{"compound": "barium iridium chloride (Ba3IrCl2)", "space_group": "#12", "method": "r2SCAN+rVV10", "reflectance at 450 nm [%]": 36, "reflectance at 550 nm [%]": 29, "reflectance at 633 nm [%]": 26, "reflectance at 650 nm [%]": 25}
{"compound": "Zr5InBi3 intermetallic", "space_group": "#193", "method": "r²SCAN", "reflectance at 450 nm [%]": 47, "reflectance at 550 nm [%]": 49, "reflectance at 633 nm [%]": 56, "reflectance at 650 nm [%]": 57}
{"compound": "Ag2GaAl4 intermetallic", "space_group": "#166", "method": "r²SCAN", "reflectance at 450 nm [%]": 79, "reflectance at 550 nm [%]": 77, "reflectance at 633 nm [%]": 80, "reflectance at 650 nm [%]": 81}
{"compound": "La2CuZn3Al4 intermetallic", "space_group": "#115", "method": "r²SCAN", "reflectance at 450 nm [%]": 56, "reflectance at 550 nm [%]": 56, "reflectance at 633 nm [%]": 56, "reflectance at 650 nm [%]": 56}
{"compound": "La2MgPt2 intermetallic", "space_group": "#127", "method": "r²SCAN", "reflectance at 450 nm [%]": 44, "reflectance at 550 nm [%]": 40, "reflectance at 633 nm [%]": 57, "reflectance at 650 nm [%]": 58}
{"compound": "BaCa2Au3 intermetallic", "space_group": "#65", "method": "r²SCAN", "reflectance at 450 nm [%]": 28, "reflectance at 550 nm [%]": 36, "reflectance at 633 nm [%]": 56, "reflectance at 650 nm [%]": 59}
{"compound": "MgHfZn6 intermetallic", "space_group": "#38", "method": "r²SCAN", "reflectance at 450 nm [%]": 61, "reflectance at 550 nm [%]": 62, "reflectance at 633 nm [%]": 61, "reflectance at 650 nm [%]": 60}
{"compound": "Ba2PdPt4Sn3", "space_group": "P-4m2", "method": "r²SCAN", "reflectance at 450 nm [%]": 42, "reflectance at 550 nm [%]": 56, "reflectance at 633 nm [%]": 52, "reflectance at 650 nm [%]": 51}
{"compound": "Ta3Si2", "space_group": "P4/mbm", "method": "r²SCAN", "reflectance at 450 nm [%]": 48, "reflectance at 550 nm [%]": 55, "reflectance at 633 nm [%]": 56, "reflectance at 650 nm [%]": 57}
{"compound": "La2MgFe2 intermetallic", "space_group": "#65", "method": "r²SCAN", "reflectance at 450 nm [%]": 53, "reflectance at 550 nm [%]": 56, "reflectance at 633 nm [%]": 57, "reflectance at 650 nm [%]": 58}
{"compound": "Nb2Rh3In2", "space_group": "R-3m", "method": "r²SCAN", "reflectance at 450 nm [%]": 50, "reflectance at 550 nm [%]": 48, "reflectance at 633 nm [%]": 50, "reflectance at 650 nm [%]": 51}
{"compound": "ScZr2Ga2", "space_group": "P4/mbm", "method": "r²SCAN", "reflectance at 450 nm [%]": 40, "reflectance at 550 nm [%]": 42, "reflectance at 633 nm [%]": 52, "reflectance at 650 nm [%]": 54}
{"compound": "Ni2Pt3Ag intermetallic", "space_group": "#123", "method": "r²SCAN", "reflectance at 450 nm [%]": 64, "reflectance at 550 nm [%]": 66, "reflectance at 633 nm [%]": 68, "reflectance at 650 nm [%]": 68}
{"compound": "LaY2Mg3Pt3 intermetallic", "space_group": "#38", "method": "r²SCAN", "reflectance at 450 nm [%]": 47, "reflectance at 550 nm [%]": 58, "reflectance at 633 nm [%]": 56, "reflectance at 650 nm [%]": 55}
{"compound": "Mg6In2N", "space_group": "P4/mmm", "method": "r²SCAN", "reflectance at 450 nm [%]": 62, "reflectance at 550 nm [%]": 66, "reflectance at 633 nm [%]": 63, "reflectance at 650 nm [%]": 63}
{"compound": "Sc2Ag4Zn3 intermetallic", "space_group": "#69", "method": "r²SCAN", "reflectance at 450 nm [%]": 46, "reflectance at 550 nm [%]": 57, "reflectance at 633 nm [%]": 59, "reflectance at 650 nm [%]": 60}
{"compound": "yttrium zinc telluride (Y2Zn2Te)", "space_group": "#166", "method": "r²SCAN", "reflectance at 450 nm [%]": 32, "reflectance at 550 nm [%]": 28, "reflectance at 633 nm [%]": 35, "reflectance at 650 nm [%]": 38}
{"compound": "CaNi2Al3 intermetallic", "space_group": "#63", "method": "r²SCAN", "reflectance at 450 nm [%]": 47, "reflectance at 550 nm [%]": 44, "reflectance at 633 nm [%]": 48, "reflectance at 650 nm [%]": 48}
{"compound": "LaCu intermetallic", "space_group": "#221", "method": "r²SCAN", "reflectance at 450 nm [%]": 51, "reflectance at 550 nm [%]": 49, "reflectance at 633 nm [%]": 51, "reflectance at 650 nm [%]": 52}
{"compound": "YMg4Ir intermetallic", "space_group": "#51", "method": "r²SCAN", "reflectance at 450 nm [%]": 50, "reflectance at 550 nm [%]": 56, "reflectance at 633 nm [%]": 65, "reflectance at 650 nm [%]": 67}
{"compound": "Y2Ag3ZnAl4", "space_group": "P-4m2", "method": "r²SCAN", "reflectance at 450 nm [%]": 49, "reflectance at 550 nm [%]": 42, "reflectance at 633 nm [%]": 42, "reflectance at 650 nm [%]": 45}
{"compound": "RhIr3 intermetallic", "space_group": "#221", "method": "r²SCAN", "reflectance at 450 nm [%]": 77, "reflectance at 550 nm [%]": 76, "reflectance at 633 nm [%]": 76, "reflectance at 650 nm [%]": 76}
{"compound": "Rh5Zn3 intermetallic", "space_group": "#65", "method": "r²SCAN", "reflectance at 450 nm [%]": 60, "reflectance at 550 nm [%]": 68, "reflectance at 633 nm [%]": 70, "reflectance at 650 nm [%]": 70}
{"compound": "La3MgPt", "space_group": "C2/m", "method": "r²SCAN", "reflectance at 450 nm [%]": 56, "reflectance at 550 nm [%]": 61, "reflectance at 633 nm [%]": 66, "reflectance at 650 nm [%]": 66}